Simulation summary

With MACE-MPA-0+D3(BJ) (machine-learned potential), we obtain for AlSiCN [P3m1, #156] an elastic constant C44 of 102.5 GPa, a Poisson's ratio (Hill average) of 0.245, a longitudinal speed of sound in a polycrystal of 11.01 km/s, a transverse speed of sound in a polycrystal of 6.400 km/s and an elastic Debye temperature of 969.7 K.
With DFT-r2SCAN, we obtain for MnNi6Ga [P-6m2, #187] (remark: doubtful) an elastic constant C44 of 66.06 GPa, a highest zone-centre vibration of the computed cell of 299.1 cm⁻¹, a Poisson's ratio (Hill average) of 0.313, a longitudinal speed of sound in a polycrystal of 5.849 km/s, a transverse speed of sound in a polycrystal of 3.050 km/s and an elastic Debye temperature of 454.5 K.
With PET-OMat-S (machine-learned potential), we obtain for CdIn2SnAs4 [I-42m, #121] an elastic constant C44 of 30.85 GPa, a Poisson's ratio (Hill average) of 0.288, a longitudinal speed of sound in a polycrystal of 3.786 km/s, a transverse speed of sound in a polycrystal of 2.066 km/s and an elastic Debye temperature of 221.7 K.
Calculations on LaRhAgGa2 [P4/nmm] with PET-OMAD-S (machine-learned potential) yield an elastic constant C44 of 18.03 GPa, a Poisson's ratio (Hill average) of 0.396, a longitudinal speed of sound in a polycrystal of 3.554 km/s, a transverse speed of sound in a polycrystal of 1.472 km/s and an elastic Debye temperature of 184.4 K.
With MACE-MPA-0 (machine-learned potential), we obtain for Hf6CoZn2 [P-62m, #189] an elastic constant C44 of 53.98 GPa and a Poisson's ratio (Hill average) of 0.329.
Calculations on In2AlAs2Sb [I-4m2, #119] with PET-OMat-S (machine-learned potential) yield an elastic constant C44 of 31.19 GPa, a Poisson's ratio (Hill average) of 0.288, a Vickers hardness (empirical estimate) of 3.668 GPa, a longitudinal speed of sound in a polycrystal of 4.057 km/s, a transverse speed of sound in a polycrystal of 2.214 km/s and an elastic Debye temperature of 237.9 K.
With MACE-MPA-0+D3(BJ) (machine-learned potential), we obtain for InSbO3 [R-3] an elastic constant C44 of 8.40 GPa and a Poisson's ratio (Hill average) of 0.282.
With SevenNet-l3i5 (machine-learned potential), we obtain for Nb6NiCu [I4/mmm, #139] (remark: doubtful: it relaxed to a cell whose proportions differ from the given one's by over 8%) an elastic constant C44 of 41.15 GPa, a Poisson's ratio (Hill average) of 0.395, a longitudinal speed of sound in a polycrystal of 5.274 km/s, a transverse speed of sound in a polycrystal of 2.195 km/s and an elastic Debye temperature of 288.6 K.
Calculations on ordered In0.8Ga0.2As0.2Sb0.8 [I-4m2, #119] with SevenNet-l3i5 (machine-learned potential) yield an elastic constant C44 of 17.24 GPa, a Poisson's ratio (Hill average) of 0.325, a Vickers hardness (empirical estimate) of 2.213 GPa, a longitudinal speed of sound in a polycrystal of 3.241 km/s, a transverse speed of sound in a polycrystal of 1.652 km/s and an elastic Debye temperature of 170.6 K.
With SevenNet-l3i5 (machine-learned potential), we obtain for HfTeH2 [R3m] an elastic constant C44 of 41.61 GPa, a Poisson's ratio (Hill average) of 0.323, a longitudinal speed of sound in a polycrystal of 3.679 km/s, a transverse speed of sound in a polycrystal of 1.883 km/s and an elastic Debye temperature of 256.4 K.
Calculations on CsLiCdSe2 [I-4m2] with PET-OMAD-S (machine-learned potential) yield an elastic constant C44 of 12.69 GPa, a Poisson's ratio (Hill average) of 0.243, a longitudinal speed of sound in a polycrystal of 2.955 km/s, a transverse speed of sound in a polycrystal of 1.722 km/s and an elastic Debye temperature of 188.7 K.
With PET-OMat-S (machine-learned potential), we obtain for Ca4Pd2N [I4/mmm, #139] an elastic constant C44 of 13.93 GPa, a Poisson's ratio (Hill average) of 0.311, a longitudinal speed of sound in a polycrystal of 4.464 km/s, a transverse speed of sound in a polycrystal of 2.340 km/s and an elastic Debye temperature of 270.6 K.
Calculations on MgY2Sc [P4/mmm, #123] with PET-MAD-S 1.6 (machine-learned potential) yield an elastic constant C44 of 38.90 GPa, a Poisson's ratio (Hill average) of 0.335, a longitudinal speed of sound in a polycrystal of 4.037 km/s, a transverse speed of sound in a polycrystal of 2.013 km/s and an elastic Debye temperature of 219.8 K.
With PET-OMat-S (machine-learned potential), we obtain for ZrTi2V2N5 [I4/mmm] an elastic constant C44 of 106.9 GPa, a Poisson's ratio (Hill average) of 0.260, a longitudinal speed of sound in a polycrystal of 8.448 km/s, a transverse speed of sound in a polycrystal of 4.808 km/s and an elastic Debye temperature of 740.1 K.
Calculations on Nb4Ir5 [I4/mmm, #139] with MACE-MPA-0 (machine-learned potential) yield an elastic constant C44 of 136.2 GPa, a highest zone-centre vibration of the computed cell of 215.7 cm⁻¹, a Poisson's ratio (Hill average) of 0.324, a longitudinal speed of sound in a polycrystal of 5.218 km/s, a transverse speed of sound in a polycrystal of 2.661 km/s and an elastic Debye temperature of 351.8 K.
Calculations on MoCo3Al2 [P4/mmm, #123] with EAM (force field) (remark: doubtful: it relaxed to a cell whose proportions differ from the given one's by over 8%) yield an elastic constant C44 of 73.93 GPa, a Poisson's ratio (Hill average) of 0.359, a longitudinal speed of sound in a polycrystal of 4.971 km/s, a transverse speed of sound in a polycrystal of 2.328 km/s and an elastic Debye temperature of 325.1 K.